barium metatitanate (No. 2) by HSE06 => calculated E$_{g}$ 5.84 eV [experimental value: BaTiO3 (tetragonal perovskite): band gap = 3.2 eV (approximate value)]
MgNi$_{8}$Zn$_{10}$Ga$_{2}$Ge$_{3}$ (No. 8) by r2SCAN+rVV10 => net magnetic moment μ 0.00 μB per atom
BaSr$_{2}$As$_{2}$S$_{6}$ (No. 9) by r²SCAN => DOS effective mass of electrons m$_{de}$ 6.07 m₀, hole DOS mass 4.07 m₀, smallest vertical gap to the next band up among states near the conduction band edge 0.01 eV, electron effective mass in the lightest direction 1.96 m₀, electron effective mass in the heaviest direction 2.83 m₀, absolute CBM offset between spin channels 0.00 eV
TaMo$_{3}$N$_{6}$ (No. 193) by r²SCAN => G-modulus 178 GPa, Young's modulus E 434 GPa
ZrTeO5 (C2/c) by HSE06 => calculated E$_{g}$ 3.67 eV
WCrGe (No. 139) by r²SCAN => heat of formation 0.13 eV atom⁻¹
PtCu$_{3}$Be$_{4}$ (No. 229) by r²SCAN => incompressibility 171 GPa
Y$_{2}$Cu$_{15}$ (No. 166) by r²SCAN => G-modulus 36 GPa, Young's modulus E 98 GPa
AgCuZnSiS$_{4}$ (No. 82), (110) surface, slab: large by the study of adsorption in HSE06 (starting from r2SCAN's structures) => CO adsorption energy (HSE06) -0.38 eV
BaAl$_{4}$ (No. 139), elements: metals by GGA-PBEsol => energy cost of the most favourable interchange of two atoms of different species 3.30 eV
Mg$_{4}$Ti$_{3}$O$_{10}$ (No. 1) by HSE06 => heat of formation -3.04 eV atom⁻¹
AgGa(CO$_{3}$)$_{2}$ (No. 148) by r2SCAN+rVV10 => G-modulus 39 GPa, Young's modulus E 103 GPa